DFT results

- clean silver (111) surface, ordered monolayer of the phosphonic acid C6H7O3P (R-PO(OH)2 → RPO3H* + ½ H2, R = phenyl), packing density 3.47 molecules/nm², 1 per supercell: r²SCAN+rVV10 on rev-vdW-DF2 geometries (remark: not checked against measurements) reaction energy per molecule relative to the uncoated surface and gas-phase molecules (negative = favorable) -1.62 eV, work function of the bare surface 4.57 eV
- clean tantalum (110) surface, ordered monolayer of the alkyne C10H18 (R-C≡CH → RCC* + ½ H2, R = octyl), packing density 3.72 molecules/nm², 2 per supercell: rev-vdW-DF2 (remark: not checked against measurements) reaction energy per molecule relative to the uncoated surface and gas-phase molecules (negative = favorable) -4.59 eV, reaction energy per unit area relative to the uncoated surface and gas-phase molecules (negative = favorable) -17.1 eV/nm², work function of the bare surface 4.99 eV
- bare tetragonal SrTiO3(001), SrO-ended, ordered monolayer of the alcohol C10H5F17O (R-OH → RO* + H*, R = 1H,1H,2H,2H-perfluorodecyl, H* on a surface anion), packing density 1.65 molecules/nm², 1 per supercell: r²SCAN+rVV10 on rev-vdW-DF2 geometries (remark: not checked against measurements) reaction energy per molecule relative to the uncoated surface and gas-phase molecules (negative = favorable) -2.57 eV
- clean nickel (111) surface, ordered monolayer of the carboxylic acid C13H10O2 (R-COOH → RCOO* + ½ H2, R = biphenyl-4-yl), packing density 3.85 molecules/nm², 2 per supercell: optB88-vdW on rev-vdW-DF2 geometries (remark: not checked against measurements) reaction energy per molecule relative to the uncoated surface and gas-phase molecules (negative = favorable) -1.89 eV